Computed values

We ran HSE06 on InLi (Fd-3m, cubic) and found that its ΔH_f is -0.33 eV atom⁻¹.